Simulation summary

Compound  Symmetry  Theory  Electrons per atom (filled shells, Pr 5d)  Electrons per atom (filled shells, P 3p)  Electrons per atom (filled shells, S 3p)  Band centre from the valence band top (filled shells, S 3p) [eV]
monoclinic NaPrP₂S₆  P2₁/c, monoclinic  DFT (r2SCAN)  1.7  2.9  4.6  -2.05